Calculated properties

compound & space group & system & functional & remark & result \\
\hline
CaPtP & Pmc21 & (110) surface, 7.7 Å film & r²SCAN & - & VBM depth below vacuum 3.42 eV \\
ordered TiTa$_{0.5}$Nb$_{1.5}$Mn$_{3}$ & I4mm & - & MACE-MPA-0 (machine-learned potential) & - & bulk modulus B$_{0}$ 226 GPa \\
SnCdCu$_{2}$Te$_{4}$ & I-42m & Zr substituting for Cd, 1 out of 4 & PET-OMat-S+D3(BJ) (machine-learned potential) & - & energy of substitution 0.10 eV \\
ZnSrBaSeO$_{6}$ & F-43m & - & PBEsol+U & doubtful: the cell and its end members may not have kept one structure & alloy formation enthalpy from the Fm-3m parent compounds Ba$_{2}$ZnSeO$_{6}$ and Sr$_{2}$ZnSeO$_{6}$ 9.951 meV atom⁻¹ \\
Mo$_{2}$VZrN$_{4}$ & P2/m & - & r²SCAN & - & unit-cell edge length a 4.972 Å; b lattice parameter 2.902 Å; cell length c 5.644 Å; crystal density 7.955 g/cm3; mean nearest-neighbor separation 2.134 Å; mean Zr–neighbor distance (6 nearest neighbors) 2.268 Å \\
Ti$_{2}$N$_{2}$S & Cmc2$_{1}$ & (010) facet, 11.8 Å slab & PBEsol & - & surface formation energy 1.25 J m⁻² \\
Y2Zr2N3 & C2/m & Er substituting for Y, 16.7% Er & PBEsol & - & average DOS within approximately ±0.4 eV of the Fermi level 0.558 states/eV per atom; spin polarization near the Fermi level -29.11 %; net spin magnetisation per cell 2.471 μB; largest local magnetic moment (spin contribution) 2.614 μB \\
Ni$_{6}$PdFe & P-6m2 & - & PBEsol & - & unit-cell edge length a 5.017 Å; cell length c 4.074 Å \\